{"formula": "C6H20CuN4O6", "sg": "P-1", "xc": "r2SCAN+rVV10", "E(VB) − E(VB−1) in the spin channel of the valence-band maximum [eV]": 0.97, "energy separation between the spin-up and spin-down valence-band maxima [eV]": 0.47}
{"formula": "triclinic F8FeHg2Rb", "sg": "P-1", "xc": "r2SCAN+U", "E(VB) − E(VB−1) in the spin channel of the valence-band maximum [eV]": 0.34}
{"formula": "orthorhombic Li2MnS4Si", "sg": "Pna21", "xc": "r2SCAN", "E(VB) − E(VB−1) in the spin channel of the valence-band maximum [eV]": 0.00}
{"formula": "monoclinic Ac2O6Os", "sg": "P21/c", "xc": "r2SCAN", "E(VB) − E(VB−1) in the spin channel of the valence-band maximum [eV]": 0.03}
{"formula": "K2Os3WO12", "sg": "Cm", "xc": "r2SCAN", "E(VB) − E(VB−1) in the spin channel of the valence-band maximum [eV]": 0.01}
{"formula": "NiScAlO4", "sg": "Imma", "xc": "r2SCAN+U", "E(VB) − E(VB−1) in the spin channel of the valence-band maximum [eV]": 0.29}
{"formula": "monoclinic Mo5O16Pa", "sg": "P2", "xc": "r2SCAN+U", "E(VB) − E(VB−1) in the spin channel of the valence-band maximum [eV]": 0.12}
{"formula": "rhombohedral Ca3I8Mn", "sg": "R-3m", "xc": "r2SCAN+U+rVV10", "E(VB) − E(VB−1) in the spin channel of the valence-band maximum [eV]": 0.08}
{"formula": "LiO6Si2V clinopyroxene", "sg": "C2/c", "xc": "r2SCAN+U", "E(VB) − E(VB−1) in the spin channel of the valence-band maximum [eV]": 0.01}
{"formula": "tetragonal CaCu2O4Sr", "sg": "I4/mmm", "xc": "r2SCAN", "E(VB) − E(VB−1) in the spin channel of the valence-band maximum [eV]": 0.98}
{"formula": "CsCrP2Se6S", "sg": "C2", "xc": "r2SCAN+rVV10", "E(VB) − E(VB−1) in the spin channel of the valence-band maximum [eV]": 0.07}
{"formula": "CaMn2O4", "sg": "P21/m", "xc": "r2SCAN+U", "E(VB) − E(VB−1) in the spin channel of the valence-band maximum [eV]": 0.00}